{"formula": "slab model of the orthorhombic Pca21 HfO2 (010) surface (free-standing, 6 cation layers)", "case": "polarization along c, HCl adsorbed on both sides, 1 per side per 26 Å² surface cell", "xc": "r2SCAN+rVV10", "remark": "not checked against measurements", "average M–OH bond length for surface OH coordinated to 2 cations [Å]": 2.08, "average Bader charge of surface OH bonded to 2 cations [e]": -0.66}
{"formula": "slab model of the orthorhombic Pca21 Hf0.5Zr0.5O2 (010) surface (free-standing, 6 cation layers)", "case": "polar along c, Hf and Zr ordered in alternate layers, after adsorption of 1 HCl on each face of the 27 Å² cell", "xc": "r2SCAN+rVV10", "remark": "not checked against measurements", "average M–OH bond length for surface OH coordinated to 2 cations [Å]": 2.12, "average Bader charge of surface OH bonded to 2 cations [e]": -0.67}
{"formula": "freestanding (111)-oriented film of cubic ZrO2 (P-43m, 5 cation layers thick)", "case": "H2O coverage of 4 per 45 Å² on each side", "xc": "r2SCAN+rVV10", "remark": "not checked against measurements; the film left that phase as it relaxed, and what it became depends on the search; some molecules are loosely bound and turn easily; sensitive to the arrangement of H", "avg. bond length of OH bound to 2 cations (higher-E_vac face) [Å]": 2.16, "average net Bader charge of OH with 2 cation neighbors at the higher-vacuum-level surface [e]": -0.70, "mean Bader charge of H2O bound to no cations (at the face with the higher vacuum level) [e]": 0.00, "average bond length d of H2O with 1 cation neighbor on the higher-vacuum-level side [Å]": 2.38, "mean Bader charge on H2O coordinated to 1 cation on the higher-vacuum-level side [e]": 0.01}
{"formula": "free-standing α-Ga2O3(11-20) slab (corundum, R-3c) with 6 cation layers", "case": "2 adsorbed H2O per face per 39 Å² surface unit cell, indices based on a 5.0 × 5.0 × 13.4 Å unit cell", "xc": "r2SCAN+rVV10", "remark": "not checked against measurements", "average M–OH bond length for surface OH coordinated to 2 cations [Å]": 1.95, "average Bader charge of surface OH bonded to 2 cations [e]": -0.66, "average M–OH bond length for surface OH coordinated to 3 cations [Å]": 2.08, "average Bader charge of surface OH bonded to 3 cations [e]": -0.66}
{"formula": "a free-standing (001) film of 6 cation layers cut from θ (C2/m) Al2O3", "case": "indexed on a 11.8 × 2.9 × 5.6 Å cell, 2×1 cell, with 3 H2O taken up on each face per 34 Å² cell", "xc": "r2SCAN+rVV10", "remark": "not checked against measurements; some molecules are loosely bound and turn easily; sensitive to the arrangement of H", "mean length of the bonds from μ_2-OH to cations on the lower-vacuum-level face [Å]": 1.85, "average net Bader charge of OH with 2 cation neighbors at the lower-vacuum-level surface [e]": -0.85, "mean Bader charge of H2O bound to no cations (at the face with the lower vacuum level) [e]": 0.00}
{"formula": "a free-standing (001) film of 6 cation layers cut from brookite (Pbca) TiO2", "case": "indexed on a 9.2 × 5.4 × 5.1 Å cell, with 2 HCl taken up on each face per 50 Å² cell", "xc": "r2SCAN+rVV10", "remark": "not checked against measurements", "average M–OH bond length for surface OH coordinated to 2 cations [Å]": 2.02, "average Bader charge of surface OH bonded to 2 cations [e]": -0.61}